Simulation summary

1. Ir1 Lu1 Sn1 (P-62m, hexagonal), (10-10) facet, thickness t = 6.4 Å: BEEF-vdW electronic density of states near the Fermi level (within about 0.2 eV) 0.888 states/eV per atom
2. Au4 Ba1 La1 (I-4m2, tetragonal): DFT (PBEsol) electronic density of states near the Fermi level (within about 0.2 eV) 0.542 states/eV per atom, C11 78.35 GPa, C12 64.39 GPa, C13 64.83 GPa, C33 129.1 GPa, C44 -5.29 GPa
3. Cu4 Mo1 (I4/mmm, tetragonal), (110) facet, thickness t = 7.2 Å: r²SCAN+SOC electronic density of states near the Fermi level (within about 0.2 eV) 0.583 states/eV per atom
4. Al1 Cu2 Se2 Te1 (Cmc21, orthorhombic), (100) facet, thickness t = 11.8 Å: WC electronic density of states near the Fermi level (within about 0.2 eV) 0.654 states/eV per atom
5. N1 Nb1 Zr1 (P4/nmm, tetragonal): r2SCAN meta-GGA electronic density of states near the Fermi level (within about 0.2 eV) 0.465 states/eV per atom
6. Ca6 Ga1 Zn1 (I4/mmm, tetragonal): r2SCAN meta-GGA electronic density of states near the Fermi level (within about 0.2 eV) 0.715 states/eV per atom
7. C1 Ga1 Mo2, (10-10) slab, about 8 Å thick, with tin in place of the outermost gallium: WC electronic density of states near the Fermi level (within about 0.2 eV) 0.677 states/eV per atom
8. Ge1 Ir2 La1 Si1 (I4mm, tetragonal): DFT (PBEsol) electronic density of states near the Fermi level (within about 0.2 eV) 0.386 states/eV per atom, GH 98.81 GPa, Hill-averaged Young's modulus 244.6 GPa, C11 292.2 GPa, C12 125.1 GPa, C13 92.75 GPa
9. MoNiCu2 (P4mm), (110) surface, 9.1 Å film: r2SCAN meta-GGA electronic density of states near the Fermi level (within about 0.2 eV) 0.758 states/eV per atom
10. O4 Pd1 Pt1 Rb2 (Amm2, orthorhombic), (010) facet, thickness t = 12.1 Å: HSE06 hybrid DFT electronic density of states near the Fermi level (within about 0.2 eV) 0.499 states/eV per atom
11. Co5 Pd1 (P4/mmm, tetragonal), (110) facet, thickness t = 7.2 Å: AM05 electronic density of states near the Fermi level (within about 0.2 eV) 1.227 states/eV per atom, largest local spin magnetic moment μ_spin 1.922 μB
12. In2 Pd4 Ti3 (P-3m1, trigonal), (0001) facet, thickness t = 8.5 Å: r2SCAN meta-GGA electronic density of states near the Fermi level (within about 0.2 eV) 0.768 states/eV per atom, spin polarisation near the Fermi level -0.91 %